With r2SCAN+rVV10 + transition-state theory with a kT/h prefactor, we obtain for a regular As-As bond near the Al2O3/As-terminated GaAs(001) interface (1.0 Å into the GaAs from interface 1, the upper As-terminated (001) face of GaAs against Al2O3, total charge 0, reaction: among the atoms of As-As + HF, a step that breaks As-H and forms As-H) (remark: one path at one site in one model; a more direct path may be much lower; not checked against measurements) a log10 of the zero-point-energy-corrected forward reaction frequency in Hz (s⁻¹) at 125 °C of -8.0, a log10 of the zero-point-energy-corrected forward reaction frequency in Hz (s⁻¹) at 400 °C of 0.8, a log10(k_reverse [s⁻¹]) at 125 °C, incl. ZPE of -0.8 and a log10(k_reverse [s⁻¹]) at 400 °C, incl. ZPE of 5.0.